Calculated properties

We ran one-shot HSE06 on r2SCAN+rVV10 orbitals and geometries on a vacuum-separated ZrO2 (001) slab containing 6 cation layers and constructed from the monoclinic structure (space group P21/c) (p(2×1), clean surfaces, 1 Ce on Zr sites per 54 Å², dopants one cation layer below the surface) (remark: not checked against measurements) and found that its solution energy (taking up fluorite CeO2 and giving off monoclinic ZrO2) is 0.156 eV per Ce.

When the reaction HI(g) → I(surface) + 1/2 H2(g) on I-adsorbed Rh(100) (θ = 0.9 I/nm², initially adsorbate-free surface) (surface area of 1.15 nm² per cell) is calculated with RPBE//r2SCAN+rVV10 (remark: r2SCAN+rVV10 missed its lab check), the mean reaction energy (from zero up to this coverage) is -1.98 eV.

We ran r2SCAN on an H atom (of a hydroxyl; nearest O at 0.968 and 2.73 Å; its O has Zn at 2.05 Å (which has 4 O), Zn at 2.08 Å (4 O), In at 2.48 Å (5 O)) at an O vacancy holding two H (charge +2; as one H on metal and a hydroxyl; the missing O was bonded to 1 In, 1 Ga and 2 Zn; nearest metals Ga at 1.9 Å, Zn at 2.0 Å, In at 2.6 Å, Ga at 3.3 Å and Zn at 3.5 Å) in amorphous 1:1:4 indium-gallium-zinc oxide (remark: such values missed their lab check, which had only other elements; a learned potential made the glass; the structure isn't a minimum in HSE06) and found that its quadrupole coupling C_Q of ²H is 0.301 MHz and its field-gradient asymmetry η is 0.04.

We ran transition-state theory on r2SCAN+rVV10 on the reaction SnH3* + H* → SnH2* + H2(g) (elimination from an adsorbed fragment; the group's H leaves with the other site's H) at neighbouring atoms of two dimers in one row (Ge-SnH3 and Ge-H) on otherwise H-covered Ge(001)-2×1 (2.56 nm² cell) (remark: not checked against measurements) and found that its log10 of the rate constant of crossing the barrier in s⁻¹ (300 °C) is -0.6, its log10 of the rate constant of crossing the barrier in s⁻¹ (400 °C) is 1.6 and its log10 of the rate constant of crossing the barrier in s⁻¹ (500 °C) is 3.3.

When the band of the umbrella of CH3 bonded to N (one mode per cell) at the reacting site before the step O-Hf(NEtMe)(OH)2* + H2O → O-Hf(OH)3* + HNEtMe (earlier: Hf(NEtMe)4 binds at O-H and loses NEtMe as HNEtMe, then H2O replaces the grafted group's NEtMe with OH, releasing HNEtMe (twice)) on α-cristobalite SiO2(101) with a single-silanol density of 4.9 nm⁻² (in-plane cell area of 1.6 nm²) is calculated with PBEsol (remark: such values missed their lab check in r2SCAN+rVV10), the harmonic wavenumber is 1381 cm-1.

When C on Si's site with added H near the interface of Si4O5N2 on Si(001) (3.5 Å into the Si from interface 1) is calculated with HSE06 (remark: one site in one model; not checked against measurements), the binding energy (positive if bound) relative to a free H atom (charge 0 before and after) is 2.21 eV, the binding energy (positive if bound) relative to a free H atom (Fermi level at the VBM of Si) is 2.45 eV, the binding energy (positive if bound) relative to a free H atom (Fermi level at mid-gap of Si) is 2.21 eV and the binding energy (positive if bound) relative to a free H atom (Fermi level at the CBM of Si) is 2.25 eV.

When Sn(NMe2)4 adsorbed on bare GaN(10-10) (adsorbed as the whole molecule, 1.01 per square nanometre) is calculated with r2SCAN+rVV10 (remark: not checked against measurements), the adsorption energy (negative if bound) is -4.74 eV.

When an AB-type thermal ALD process for CoSi2 on Si-terminated CoSi2(111) (A = Co(tmeda)Cl2, B = Si2H6) (doses: 10 Pa for 2 s then 100 Pa for 10 s, with 5 s purges, tmeda: tetramethylethylenediamine) is calculated with a mean-field microkinetic model on RPBE//rev-vdW-DF2 (worse than guessing on published processes) (remark: this model missed its lab check; growth from the precursor alone may be false; the precursor already loosens a ligand as it lands; the model has no sink for the precursor's carbon, so any that stays limits growth; some by-products' volatility is assumed; saturation is unsure, as dense layers rebuild the surface; no growth of CoSi2; that may be false, as this functional puts deposition too far uphill), the net Co growth per cycle (100 °C) is 0.12 atoms/nm² and the net Si growth per cycle (100 °C) is 0.12 atoms/nm².

We ran r2SCAN+rVV10 on a loss peak (mostly the umbrella of CH3 bonded to Al) in the infrared difference spectrum (after less before, reacting groups only, field normal to the surface, 20 cm-1 line width) of the step Cl* + AlMe2* → AlMe2Cl (earlier: AlMe2Cl monomer dissociates at its bond to Cl) on uncovered (111) face of iridium (in-plane cell area of 1.0 nm²) (remark: such values missed their lab check in r2SCAN+rVV10; the product may have lower forms) and found that its harmonic wavenumber is 1190 cm-1.

When Sc on Al's site next to a vacancy of N in wurtzite AlN (space group P63mc) (charge +2, spin 1/2, about Cs symmetry, nucleus: Al with 3 N at 1.82 to 1.84 Å, 3.25 Å from the atom with the most spin, mean of 2 alike) is calculated with HSE06, the quadrupole coupling eQVzz/h of ²⁷Al is 23.8 MHz, the field-gradient asymmetry η is 0.17, the net spin on the atom (in its Voronoi cell) is 0.211 electrons, the net s spin on the atom (in its PAW sphere) is 0.006 electrons, the net p spin on the atom (in its PAW sphere) is 0.028 electrons and the net d spin on the atom (in its PAW sphere) is 0.009 electrons.

When the dissociation of adsorbed SiBrI3 into adsorbed SiI3 and adsorbed Br on the Si-terminated (021) surface of ZrSi2 (c < a < b setting) is calculated with r2SCAN+rVV10//rev-vdW-DF2 (remark: the same calculation in rev-vdW-DF2 missed its lab check; an adsorbed state has a lower form, perhaps behind a barrier; the surface itself rearranges; only an estimate, as no saddle converged), the activation barrier from the adsorbed reactant is 0.15 eV.

We ran HISS on H-decorated O vacancy near the interface of amorphous HfO2 on amorphous Al2O3 (0.1 angstroms inside the Al2O3 (amorphous) from interface 1) (remark: one site in one model; a lower structure may be missing; the passivant doesn't stay bonded at the defect; its depth differs with its charge; not checked against measurements) and found that its passivation reaction energy (negative if exothermic) exchanging atoms with H2 molecules (Fermi level at mid-gap of amorphous HfO2) is -0.74 eV.

When a C atom (bonded to 3 H and Al; one of 2 alike) of intact adsorbed AlMe3 on bare GaAs (110) substrate (adsorbate coverage of 0.74 per nm²) is calculated with HSE06 ΔSCF on r2SCAN+rVV10 geometries (remark: not checked against measurements), the core-level C 1s binding-energy shift (relative to C bonded to 3 H and Al in gaseous AlMe3) is -1.01 eV.

We ran RPBE on rescaled rev-vdW-DF2 geometries on chlorine outdiffusion at the silicon-terminated (111) surface of C54 TiSi2 (axes a < b < c, 1.5 Cl atoms/nm², from its most stable site 2.15 to 4.3 Å deep to that on the surface) (remark: not checked against measurements; the clean surface is partly reconstructed; metastable, as a structure with a displaced host atom lies over 1 eV lower; the saddle leads to a state with a displaced host atom; not the effective barrier, as the route passes a lower minimum that would trap the atom) and found that its energy of the saddle point relative to the starting site (without zero-point energy) is 0.07 eV.

When a regular O atom near the interface of amorphous HfO2 on amorphous InGaZnO4 (5.6 Å into the amorphous HfO2 from interface 2, total charge +1, reaction: O-H → H on another O, sought towards the channel's middle) is calculated with HISS (remark: one path at one site in one model; not checked against measurements), the forward barrier is 1.27 eV, the reverse barrier is 1.68 eV and the reaction energy (final less initial state) is -0.41 eV.

We ran r2SCAN-D4//ωB97X-D3(BJ) on gaseous Mo(CO)2 (name: dicarbonylmolybdenum) (remark: a ground state's spin is unsure) and found that its adiabatic electron affinity is 1.39 eV.

We ran PBEsol ΔSCF on r2SCAN+rVV10 geometries on an N atom (in C6H18N3Ti; bonded to 2 C and Ti, and to In of the surface; one of 2 alike) of the adsorbed product of the step O-H* + Ti(NMe2)4 → O-Ti(NMe2)3* + HNMe2 on hydroxyl-terminated bixbyite In2O3(111) with 3.4 bridging OH groups per square nanometer (adsorbate coverage of 0.56 per nm²) (remark: its lab check passed, but had no case like this; the product may have lower forms) and found that its core-level N 1s binding energy (from the vacuum level of the adsorbate-free surface, calibrated to one measured line) is 402.53 eV.

When a P atom occupying a C lattice site adjacent to the C self-interstitial in 4H-SiC (hexagonal C site, spin moment 1 μB in charge state 0 and 0 μB in charge state -1) is calculated with HISS, the mass-weighted displacement ΔQ between the charge states (0/-1) is 1.10 amu^½ Å and the largest displacement of an atom between the charge states (0/-1) is 0.12 Å.

We ran ωB97M(2) with measured sublimation enthalpies and rev-vdW-DF2's formation energy of the solid on the reaction Sc(acac)3(g) + SiH4(g) → ScSi(s) + 9/2 C2H2(g) + 6 CO(g) + 8 H2(g) (acac: acetylacetonate) (remark: the same calculation in ωB97M-V missed its lab check) and found that its reaction enthalpy at 298 K is 20.65 eV.

When the Cl dopant at the O site of amorphous In-Ga-O with cation ratio In:Ga = 3:1 (averaged over sites) is calculated with HISS (remark: a learned potential made the glass; not checked against measurements; a lower hop is often missed; one hop doesn't show how mobile it is), the lowest single-hop barrier (charge +1, Cl moves to another place) is 1.35 eV.

When the reaction SiH2I2* → SiH2I* + I* on Si-terminated NiSi2(111) precovered with 1.7 PF3 per nm² (in-plane cell area 1.15 nm²) is calculated with rev-vdW-DF2 (remark: this method missed its lab check on clean surfaces' barriers; an adsorbed state may be short-lived; only an estimate, as no saddle converged), the activation barrier from the adsorbed reactant is 0.12 eV and the reverse activation barrier from the separately adsorbed products is 1.38 eV.

We ran r2SCAN-D4//ωB97X-D3(BJ) on the gas-phase dissociative electron attachment e⁻ + Sc(NEtMe)2(OH) → Sc(NEtMe)2 + OH⁻ (remark: not checked against measurements) and found that its thermochemical threshold energy at 0 K is 3.78 eV.

When the band of the antisymmetric C-H stretch of CH3 bonded to three Mo (one mode per cell) at the reacting site after the step OMe* → O* + CH3* (earlier: OMe is adsorbed alone) on bare Mo(110) (1.1 nm² cell) is calculated with PBEsol (remark: not checked against measurements; the product may have lower forms), the infrared intensity (per cell, field normal to the surface) is 0.0 km/mol.

When Na migration by the vacancy mechanism in Ru2Al3 (space group I4/mmm) (on Ru's site, paired with a vacancy of Ru) is calculated with optB86b-vdW on r2SCAN geometries (remark: the same calculation in r2SCAN missed its lab check; an upper bound), the activation energy of diffusion at a fixed vacancy concentration is 2.52 eV.